{"compound": "AgGaSe4Si", "space_group": "I-4, #82", "method": "DFT (r2SCAN)", "average volume per atom [Å3/atom]": 25.5}
{"compound": "BeNaPSi2", "space_group": "P3m1, #156", "method": "DFT (r2SCAN)", "average volume per atom [Å3/atom]": 18.2}